tetragonal Au6Pd2Sn [P4_2/mnm]; r²SCAN; imaginary part of the interband dielectric function at 3 eV 9.9; imaginary part of the interband dielectric function at 5 eV 5.7
orthorhombic Ga6Mg2Sn [Imm2]; r²SCAN; Ga 4s partial density of states at the Fermi level per eV per Ga atom 0.062; Ga 4p partial density of states at the Fermi level per eV per Ga atom 0.31; Sn 5s partial density of states at the Fermi level per eV per Sn atom 0.11; Sn 5p partial density of states at the Fermi level per eV per Sn atom 0.36
monoclinic Cl8Mn3Tl2 [C2/m]; r2SCAN+U+rVV10; formation energy relative to the convex hull 40 meV per atom; density ρ 3.99 g/cm³; DFT+SOC formation energy -1.447 eV atom⁻¹
hexagonal Al3NiSi2Ti3 [P-62m]; r²SCAN; optical reflectivity R at 450 nm 49 %; optical reflectivity R at 550 nm 48 %; optical reflectivity R at 633 nm 49 %; optical reflectivity R at 650 nm 48 %